DFT results

| formula | case | theory | remark | result |
|---|---|---|---|---|
| the gas-phase reaction RuCp2 + Si(CH3)(OSiH3)3 → Ru(CH3)Cp + Si(OSiH3)3(cyclo[CHCHCHCHCH]) | second reactant: a molecular model of a methyl; surface modeled: a low-k organosilicate | ωB97M-V//ωB97X-D3(BJ) | not checked against measurements | enthalpy of reaction at 298 K 363.0 kJ mol⁻¹; reaction free energy ΔG at 100 °C and 1 bar 345.1 kJ mol⁻¹; reaction free energy ΔG at 200 °C and 1 bar 340.5 kJ mol⁻¹; reaction free energy ΔG at 300 °C and 1 bar 335.9 kJ mol⁻¹; reaction free energy ΔG at 400 °C and 1 bar 331.3 kJ mol⁻¹ |
| gas-phase reaction Si(CH3)3(OCH3) + Si(O)(OSiH3)2 → Si(CH3)3(OSi(OCH3)(OSiH3)2) | second reactant: a molecular model of a silanone, which is an Si=O; surface modeled: silica | PBE0-D3(BJ)//ωB97X-D3(BJ) | not checked against measurements | enthalpy of reaction at 298 K -329.1 kJ mol⁻¹ |